At the r2SCAN molecular dynamics level, the recoil ejection of H2O from the surface of SiO2 α-quartz (0001) with 9.7 Q2 silanols per nm², subsequently modified by adding 0.7 HF per nm² (0.7894 eV recoil of H2O as a whole along the outward surface normal, no covalent bonds to the surface, O 0.68 Å below the highest atom, 1.44 nm² cell, 0 K, single trajectory) (remark: may be off, as the trajectory didn't conserve energy well) shows a potential energy change at 17.8 fs of 0.10 eV, a potential energy change at 37.3 fs of 0.28 eV, a potential energy change at 61.3 fs of 0.45 eV and a potential energy change at 88.3 fs of 0.55 eV.

According to DFT-r2SCAN, a Ga atom (bonded to 4 O at 1.84 to 1.92 Å) in amorphous In-Ga oxide (In:Ga = 1:1) (defect-free, quenched sample 7) (remark: such values missed their lab check; a learned potential made the glass) has a NQCC C_Q for Ga-71 of -20.4 MHz and a η_Q of 0.81.

At the RPBE on rescaled r2SCAN geometries level, He_i migration in pentatitanium trisilicide (Ti5Si3) [P6_3/mcm] (remark: not checked against measurements) shows an activation energy for migration along [001] neglecting zero-point energy of 0.33 eV and a diffusion barrier along [001] with r2SCAN zero-point correction of 0.27 eV.

According to ωB97X-D3(BJ), the transition state of the gas-phase protolysis Ga(C2H5)F2 + HF → GaF3 + C2H6 (singlet path) has a breaking gallium–carbon bond distance of 2.09 Å, a Mayer bond index of the breaking Ga···C bond of 0.68, a breaking hydrogen–fluorine bond distance of 1.18 Å, a Mayer bond index of the breaking H···F bond of 0.42, a Ga···F separation in the nascent bond of 1.96 Å and a MBO(Ga···F) for the bond being formed of 0.51.

At the PBE0-D3(BJ) on r2SCAN+rVV10 geometries level, one triplet O2 molecule in Zr2Al2O7 in the amorphous state (remark: not checked against measurements; a learned potential made the glass; the search can miss sites where the gas takes an electron or reacts; in some cells the gas is partly an ion, which semilocal DFT favours, or some of the gas's spin passes to the glass) shows an energy of solution at the energetically preferred site (w.r.t. the free gas, negative means bound, median of 5 model cells) of 1.27 eV.

At the RPBE//rev-vdW-DF2 level, the SiHCl3* → SiCl3* + H* elementary reaction on Si-terminated MnP-type RhSi ((011) facet, axes b < a < c) with an F precoverage of 10.1 per nm² (supercell area of 1.58 nm²) (remark: the layer has a lower arrangement that the search missed; the surface itself rearranges; counts from the reactant's rearranged layer; the top may be too high, as its layer is in a higher form than the reactant's; may include a further rebuilding of the surface; any barrier to entering the layer is left out) shows a transition-state energy referenced to the vapor-phase reactant of 1.81 eV.

At the HSE06 ΔSCF on r2SCAN+rVV10 geometries level, a W atom (in C6O6W; bonded to 6 C) of reacted W(CO)6 (turned into C6H2NO6W (with NH2 from the slab, on Hf)) on amine-functionalized monoclinic HfO2(001) bearing 3.8 bridging NH2 and 3.8 bridging OH groups per square nanometer (surface coverage 0.95 nm⁻²) (remark: its lab check passed, but had no case like this; the surface is metastable, as it has a lower form; its calibration, in a metal, may not carry over; other products may be lower; less sure for a transition metal in a compound) shows a W 4f7/2 binding energy (referenced to the vacuum level of the adsorbate-free surface, calibrated to one measured line) of 35.64 eV.

According to PBE0-D3(BJ), the gas-phase reaction Hf(NHMe)(OMe)3 → Hf(OMe)3 + NHMe (remark: not checked against measurements) has a ΔrS(298 K, 1 bar) of 176 J/(mol K).

At the harmonic transition-state theory on RPBE//rev-vdW-DF2 level, the reaction Rh(hfac)(CO)2* + H* → Rh(CO)2* + Hhfac* on Rh(111) (Hhfac: hexafluoroacetylacetone (enol), hfac: hexafluoroacetylacetonate) (remark: a ligand is bound by another atom than usual; the saddle is only one stage's, and another may be higher; DFT didn't follow the whole path) shows a log10 k_b (s⁻¹ per site, unit coverages) at 300 °C of 7.7.

According to DFT-PBEsol, the band of the Ge-H stretch of GeH bonded to Ge and two Si (one mode per cell) at the reacting site after the step SiHCl3(g) → SiCl3* + H* (at the two atoms of one dimer (bare Ge and bare Ge)) on bare Si(001) slab with the (2×1) reconstruction (2.4 nm² surface cell) (remark: not checked against measurements; the product may have lower forms; rough, from few k-points) has a total in-plane IR intensity per cell (both components added) of 11 km/mol.

At the BEEF-vdW on rev-vdW-DF2 geometries level, an ordered monolayer of the silanetriol C11H27NO3Si (O-H* + R-Si(OH)3 → O-Si(OH)2R* + H2O, R = 11-aminoundecyl) on hydroxylated α-Al2O3(0001), with 15.3 bridging OH per nm² (5.11 molecules per nm², 1 per cell) (remark: this kind of calculation missed its lab check; such changes were mostly too negative; the silanes aren't cross-linked) shows a work function shift relative to the uncoated surface, from the vacuum potential step in the absence of band bending of 0.79 eV.

According to harmonic transition-state theory on rev-vdW-DF2, Ni(CH2CHCH2)* → Ni* + CH2CHCH2* on the Al-terminated (100) surface of NiAl (remark: this method missed its lab check on barriers) has a log₁₀ of the forward rate constant k_f (s⁻¹) at 200 °C of 4.7, a log₁₀ of the forward rate constant k_f (s⁻¹) at 300 °C of 6.1, a log₁₀ of the forward rate constant k_f (s⁻¹) at 400 °C of 7.1 and a log10 k_b (s⁻¹ per site, unit coverages) at 300 °C of 5.6.

According to HSE06 on r2SCAN geometries, a Ga atom (neighbours O at 1.81, 1.88, 1.92, 2.04 and 2.08 Å; nearest metal Ga at 2.88 Å; 4.88 Å from the defect) at an O vacancy (charge +1; the missing O was bonded to 2 Ga and 1 Zn; nearest metals Ga at 1.6 Å, Ga at 2.0 Å, Zn at 2.4 Å, Zn at 3.1 Å and Zn at 3.2 Å) in amorphous Ga-Zn-O with Ga:Zn = 1:1 (remark: not checked against measurements; a learned potential made the glass; this method's Ga and In couplings were 30 to 70% too small in two measured radicals; the isotropic part lacks core polarization; this form is never the stable one in HSE06) has an A_iso(⁶⁹Ga) of 35.2 MHz, a smallest-magnitude principal component of the ⁶⁹Ga HFC tensor of 32.0 MHz, a ⁶⁹Ga hyperfine tensor eigenvalue of second-largest magnitude of 32.5 MHz and a ⁶⁹Ga hyperfine principal value (largest in magnitude) of 41.0 MHz.

At the DFT (LDA) level, a bilayer of GaSe-type Ga2SSe (Se-Ga-Ga-S from the bottom) on HfS2 in AbC CaaC stacking (anion positions in capital letters, lowest plane first, strained to remove the lattice mismatch) (remark: not checked against measurements) shows an energy relative to AbC AbbA stacking of 61.84 meV per unit cell, a distance from the top atomic plane of the lower layer to the bottom atomic plane of the upper layer of 3.562 Å and a potential step ΔV (upper minus lower vacuum) of -43.3 mV.

According to DFT-r2SCAN, Zn diffusion along the (11-24)[1-100] symmetric tilt grain boundary in hcp Ru (remark: this method missed its lab check) has a segregation energy, E_seg, with respect to the most stable bulk site in Ru (negative for attraction) of -0.74 eV.

According to HSE06 ΔSCF on r2SCAN+rVV10 geometries, an N atom (in C4H13N2OTi; bonded to 2 C and Ti; one of 2 alike) of the adsorbed product of the step O-Ti(NMe2)3* + H2O → O-Ti(NMe2)2(OH)* + HNMe2 (earlier: Ti(NMe2)4 binds at O-H and loses NMe2 as HNMe2) on hydroxyl-terminated hexagonal La2O3(0001) with a surface OH density of 10.0 nm⁻² (surface coverage 0.83 nm⁻²) (remark: its lab check passed, but had no case like this; one of several forms of this termination; the surface is metastable, as it has a lower form; the product may have lower forms; a little less sure, as it converged slowly) has a N 1s binding energy (referenced to the vacuum level of the adsorbate-free surface, calibrated to one measured line) of 401.31 eV.